Task: estimate the r2SCAN+rVV10 result for I-42d CuGaSe2(110) on I-42d MgGeP2(110).
Answer: interfacial work of separation 1.55 J m-2, shortest interatomic distance across the interface 2.22 Å and interface dipole 0.20 eV

Q: What does r2SCAN+rVV10 give for P4̄m2 AlInP₂ (100) [zincblende (110)]/P6₃/mmc BN (0001)?
A: The interfacial work of separation is 0.28 J m-2, the shortest interatomic distance across the interface is 3.35 Å and the interface dipole is 0.31 eV.

Q: What does r2SCAN+rVV10 give for Pm-3m PaIr3(100) on P4/nmm LaOF(001) (remark: this method failed a lab check: work of separation)?
A: The interfacial work of separation is 2.10 J m-2.

Q: What does r2SCAN+rVV10 give for NiAl (110)/TiB (210)?
A: The interfacial work of separation is 3.96 J m-2, the W_ad (capped at 2γ_metal) is 3.96 J m-2, the Young's contact angle is 11 ° and the separation between the metal and substrate slabs is 1.61 Å.